Simulation summary

crystal & system & method & film's refractive index n at 257 nm & film's extinction coefficient k at 257 nm \\
\hline
rhombohedral bismuth iron oxide & gap: HSE06, wavelength: 257, period: 100, width: 30, height: 150 & r2SCAN with the gap of HSE06, with independent particles & 2.96 & 0.71 \\